Simulation summary

| Formula | Symmetry | Method | Remark | Result |
|---|---|---|---|---|
| FeCoNiGe | Pmn21, orthorhombic | r²SCAN | - | formation energy from the elements -0.12 eV atom⁻¹ |
| NaFeSe2 | I-42d, tetragonal | r²SCAN | - | net spin moment 0.00 μB/atom |
| SrSmAlO4 | I4mm, tetragonal | HSE06 | 4f levels left out | theoretical direct gap E_g^dir 5.22 eV |
| Fe2InSn3 | Fmm2, orthorhombic | PBE | - | volume per atom 19.2 Å3/atom |